Calculated properties

| Formula | Space group | Functional | Remark | Energy of mixing from Cu2HPS4 and Li2HPS4 in the P1 structure [meV/atom] |
|---|---|---|---|---|
| LiCuHPS4 | P1 | PET-OMAD-S (machine-learned potential) | doubtful: the cell and its end members may not have kept one structure | 1.144 |